Calculated properties

hexagonal NbPtCu in No. 187
functional: r2SCAN
plasma energy: 6.20 eV
root-mean-square Fermi velocity: 5.86 ×10⁵ m/s
product of electrical resistivity ρ and carrier mean free path λ: 7.80 ×10⁻¹⁶ Ω m²
lowest free-carrier plasma energy: 5.72 eV
ω_p,max: 7.06 eV
ρλ product along the best axis: 6.07 ×10⁻¹⁶ Ω m²

orthorhombic Y₆Pd₂Al in No. 71
functional: r2SCAN
plasma energy: 1.56 eV
root-mean-square Fermi velocity: 1.90 ×10⁵ m/s
product of electrical resistivity ρ and carrier mean free path λ: 42.0 ×10⁻¹⁶ Ω m²
lowest free-carrier plasma energy: 1.36 eV
ω_p,max: 1.75 eV
ρλ product along the best axis: 34.1 ×10⁻¹⁶ Ω m²

LaIrZn3 in Cmcm
functional: r2SCAN
plasma energy: 4.06 eV
root-mean-square Fermi velocity: 5.02 ×10⁵ m/s
product of electrical resistivity ρ and carrier mean free path λ: 16.0 ×10⁻¹⁶ Ω m²
lowest free-carrier plasma energy: 3.49 eV
ω_p,max: 4.41 eV
ρλ product along the best axis: 13.1 ×10⁻¹⁶ Ω m²

monoclinic Ca₂Mg₃Cu₂Ga in No. 8
functional: r2SCAN
plasma energy: 3.99 eV
root-mean-square Fermi velocity: 6.17 ×10⁵ m/s
product of electrical resistivity ρ and carrier mean free path λ: 20.7 ×10⁻¹⁶ Ω m²
lowest free-carrier plasma energy: 3.41 eV
ω_p,max: 4.70 eV
ρλ product along the best axis: 14.8 ×10⁻¹⁶ Ω m²

orthorhombic UOsB₄ in No. 65
functional: r2SCAN
plasma energy: 2.30 eV
root-mean-square Fermi velocity: 2.15 ×10⁵ m/s
product of electrical resistivity ρ and carrier mean free path λ: 23.6 ×10⁻¹⁶ Ω m²
lowest free-carrier plasma energy: 2.14 eV
ω_p,max: 2.47 eV
ρλ product along the best axis: 20.6 ×10⁻¹⁶ Ω m²

Mg8InGa2 in P-1
functional: r2SCAN
plasma energy: 6.24 eV
root-mean-square Fermi velocity: 9.43 ×10⁵ m/s
product of electrical resistivity ρ and carrier mean free path λ: 12.7 ×10⁻¹⁶ Ω m²
lowest free-carrier plasma energy: 5.86 eV
ω_p,max: 6.73 eV
ρλ product along the best axis: 11.4 ×10⁻¹⁶ Ω m²

rhombohedral Sr₆PdCu in No. 148
functional: r2SCAN
plasma energy: 2.18 eV
root-mean-square Fermi velocity: 3.57 ×10⁵ m/s
product of electrical resistivity ρ and carrier mean free path λ: 39.9 ×10⁻¹⁶ Ω m²
lowest free-carrier plasma energy: 2.16 eV
ω_p,max: 2.21 eV
ρλ product along the best axis: 38.8 ×10⁻¹⁶ Ω m²

MoMn4Ir in F-43m
functional: r2SCAN
plasma energy: 2.81 eV
root-mean-square Fermi velocity: 2.29 ×10⁵ m/s
product of electrical resistivity ρ and carrier mean free path λ: 15.2 ×10⁻¹⁶ Ω m²

monoclinic Ca₂Co₃Ga₉ in No. 15
functional: r2SCAN
plasma energy: 2.86 eV
root-mean-square Fermi velocity: 3.53 ×10⁵ m/s
product of electrical resistivity ρ and carrier mean free path λ: 23.5 ×10⁻¹⁶ Ω m²
lowest free-carrier plasma energy: 1.59 eV
ω_p,max: 3.47 eV
ρλ product along the best axis: 17.2 ×10⁻¹⁶ Ω m²

rhombohedral ScHf₃Al₈ in No. 160
functional: r2SCAN
plasma energy: 2.50 eV
root-mean-square Fermi velocity: 3.39 ×10⁵ m/s
product of electrical resistivity ρ and carrier mean free path λ: 28.7 ×10⁻¹⁶ Ω m²
lowest free-carrier plasma energy: 2.47 eV
ω_p,max: 2.55 eV
ρλ product along the best axis: 28.2 ×10⁻¹⁶ Ω m²

tetragonal KPu₂F₆ in No. 139
functional: r²SCAN+U
plasma energy: 0.69 eV
root-mean-square Fermi velocity: 0.65 ×10⁵ m/s
product of electrical resistivity ρ and carrier mean free path λ: 69.8 ×10⁻¹⁶ Ω m²
lowest free-carrier plasma energy: 0.04 eV
ω_p,max: 0.85 eV
ρλ product along the best axis: 46.6 ×10⁻¹⁶ Ω m²

hexagonal NaPt₃B in No. 191
functional: r2SCAN
plasma energy: 5.41 eV
root-mean-square Fermi velocity: 7.74 ×10⁵ m/s
product of electrical resistivity ρ and carrier mean free path λ: 13.5 ×10⁻¹⁶ Ω m²
lowest free-carrier plasma energy: 5.18 eV
ω_p,max: 5.84 eV
ρλ product along the best axis: 12.6 ×10⁻¹⁶ Ω m²

tetragonal BaAg₂Sn₂ in No. 139
functional: r2SCAN
plasma energy: 5.18 eV
root-mean-square Fermi velocity: 8.88 ×10⁵ m/s
product of electrical resistivity ρ and carrier mean free path λ: 16.7 ×10⁻¹⁶ Ω m²
lowest free-carrier plasma energy: 4.66 eV
ω_p,max: 6.08 eV
ρλ product along the best axis: 13.3 ×10⁻¹⁶ Ω m²

tetragonal ScTiSb in No. 129
functional: r2SCAN
plasma energy: 1.90 eV
root-mean-square Fermi velocity: 1.93 ×10⁵ m/s
product of electrical resistivity ρ and carrier mean free path λ: 28.3 ×10⁻¹⁶ Ω m²
lowest free-carrier plasma energy: 1.66 eV
ω_p,max: 2.01 eV
ρλ product along the best axis: 24.8 ×10⁻¹⁶ Ω m²

Y3ZnAl2 in P4/mmm
functional: r2SCAN
plasma energy: 3.30 eV
root-mean-square Fermi velocity: 4.63 ×10⁵ m/s
product of electrical resistivity ρ and carrier mean free path λ: 23.3 ×10⁻¹⁶ Ω m²
lowest free-carrier plasma energy: 2.83 eV
ω_p,max: 3.51 eV
ρλ product along the best axis: 20.4 ×10⁻¹⁶ Ω m²

RuZn2Ga in P21/m
functional: r2SCAN
plasma energy: 3.94 eV
root-mean-square Fermi velocity: 5.72 ×10⁵ m/s
product of electrical resistivity ρ and carrier mean free path λ: 18.9 ×10⁻¹⁶ Ω m²
lowest free-carrier plasma energy: 2.64 eV
ω_p,max: 5.22 eV
ρλ product along the best axis: 11.5 ×10⁻¹⁶ Ω m²

tetragonal UFeGa₅ in No. 123
functional: r2SCAN
plasma energy: 2.85 eV
root-mean-square Fermi velocity: 3.56 ×10⁵ m/s
product of electrical resistivity ρ and carrier mean free path λ: 23.4 ×10⁻¹⁶ Ω m²
lowest free-carrier plasma energy: 2.64 eV
ω_p,max: 3.24 eV
ρλ product along the best axis: 18.0 ×10⁻¹⁶ Ω m²

monoclinic Ca₃Zr₂TaN₆ in No. 12
functional: r2SCAN
plasma energy: 3.65 eV
root-mean-square Fermi velocity: 6.51 ×10⁵ m/s
product of electrical resistivity ρ and carrier mean free path λ: 24.4 ×10⁻¹⁶ Ω m²
lowest free-carrier plasma energy: 3.51 eV
ω_p,max: 3.84 eV
ρλ product along the best axis: 22.1 ×10⁻¹⁶ Ω m²

orthorhombic Sc₃Zr₅ in No. 25
functional: r2SCAN
plasma energy: 2.14 eV
root-mean-square Fermi velocity: 2.36 ×10⁵ m/s
product of electrical resistivity ρ and carrier mean free path λ: 28.4 ×10⁻¹⁶ Ω m²
lowest free-carrier plasma energy: 1.55 eV
ω_p,max: 2.80 eV
ρλ product along the best axis: 17.0 ×10⁻¹⁶ Ω m²

trigonal La₃GeS₂ in No. 164
functional: r²SCAN+rVV10
plasma energy: 3.12 eV
root-mean-square Fermi velocity: 5.09 ×10⁵ m/s
product of electrical resistivity ρ and carrier mean free path λ: 26.6 ×10⁻¹⁶ Ω m²
lowest free-carrier plasma energy: 2.95 eV
ω_p,max: 3.20 eV
ρλ product along the best axis: 25.8 ×10⁻¹⁶ Ω m²

tetragonal Ba₂Pt₄In₃Ge in No. 115
functional: r2SCAN
plasma energy: 3.83 eV
root-mean-square Fermi velocity: 5.28 ×10⁵ m/s
product of electrical resistivity ρ and carrier mean free path λ: 19.1 ×10⁻¹⁶ Ω m²
lowest free-carrier plasma energy: 2.32 eV
ω_p,max: 4.39 eV
ρλ product along the best axis: 14.8 ×10⁻¹⁶ Ω m²

cubic TiNiZnIn in No. 216
functional: r2SCAN
plasma energy: 4.27 eV
root-mean-square Fermi velocity: 4.73 ×10⁵ m/s
product of electrical resistivity ρ and carrier mean free path λ: 12.9 ×10⁻¹⁶ Ω m²

Sb3Te in R-3m
functional: r²SCAN+rVV10
plasma energy: 9.24 eV
root-mean-square Fermi velocity: 13.5 ×10⁵ m/s
product of electrical resistivity ρ and carrier mean free path λ: 8.12 ×10⁻¹⁶ Ω m²
lowest free-carrier plasma energy: 9.19 eV
ω_p,max: 9.33 eV
ρλ product along the best axis: 7.97 ×10⁻¹⁶ Ω m²

Sc5Ni6Al in Immm
functional: r2SCAN
plasma energy: 4.67 eV
root-mean-square Fermi velocity: 4.51 ×10⁵ m/s
product of electrical resistivity ρ and carrier mean free path λ: 10.7 ×10⁻¹⁶ Ω m²
lowest free-carrier plasma energy: 4.09 eV
ω_p,max: 5.41 eV
ρλ product along the best axis: 8.30 ×10⁻¹⁶ Ω m²